BEEF-vdW gives YbCdPb (P-6m2) a magnetic moment of 0.00 Bohr magnetons per atom. HSE predicts that ScBrF2 (P4/mmm) has a calculated bandgap energy of 4.40 eV. r2SCAN+rVV10 gives Y<sub>2</sub>HS<sub>2</sub> (P4/nmm) a minimum ħω_p over polarizations of 0.53 eV, a solar absorptivity of a planar surface of 63 %, a −Re(ε)/Im(ε) at a wavelength of 633 nm of 0.00 and an optical reflectance for 633 nm light of 23 %. r2SCAN's bands fitted to HSE06's (with spin-orbit coupling) predicts that Ca2GeO4 (Pnma) has an E<sub>g</sub> used (HSE06+SOC) of 5.46 eV. r2SCAN+rVV10 predicts that CsNaHfF<sub>6</sub> (P6<sub>3</sub>mc) has a lowest optical phonon frequency ω<sub>opt</sub>(Γ) of 30 cm^-1 and a highest optical phonon frequency for q → 0 including the nonanalytic term of 606 cm^-1. r²SCAN gives Sc<sub>2</sub>CO (P4/mmm) a ρ(300 K) for 8 nm × 8 nm wire from r2SCAN of 45.6 uOhm cm. r2SCAN+rVV10 gives PbSc<sub>2</sub>Se<sub>4</sub> (Pnma) a magnetic moment of 0.00 Bohr magnetons per atom. r2SCAN+rVV10 gives chalcopyrite magnesium germanium diarsenide a V/N of 24.4 Å3/atom. r²SCAN predicts that Sc2TlC (P63/mmc) has a ρ(300 K) for 8 nm × 8 nm wire from r2SCAN of 18.7 uOhm cm. r2SCAN, of the electrons alone, at long wavelengths predicts that CaHAsO<sub>4</sub> (P1) has an index of refraction (n) of 1.699 and an optical anisotropy Δn of 0.039. In the lab, CaHAsO4 (weilite, P-1) shows a refractive index of 1.688 (at 589 nm). HSE gives Zn<sub>3</sub>P<sub>2</sub>F<sub>2</sub> (P2) a calculated bandgap energy of 1.60 eV. PET-OMAD, Reuss's bound at 300 K, on a structure that the potential relaxed and DFT didn't predicts that AgZnIn<sub>4</sub> (I422) has a Reuss bulk modulus at 300 K from a machine-learning interatomic potential of 50.2 GPa.